According to HSE06+D3, AsCl2Br in P1 (at 8 GPa) has a lowest optical phonon at the zone centre (negative if imaginary) of 77.98 cm⁻¹.

According to GGA-PBEsol, Ta₂NbW₃ in P4/mmm has a volume of 16.5 Å³/atom.